First-principles data

compound & system & functional & new hafnium–fluorine bond length in the product [Å] \\
\hline
hydroxylated monoclinic HfO2(001), with 7.6 bridging OH per nm² & etch step *Hf + *OH + HF(g) + HF(g) → *Hf-F + HF(g) + H2O(g) (HF turning OH into H2O, with a second HF as the proton's relay), 1.06 nm² cell & r2SCAN+rVV10 & 1.96 \\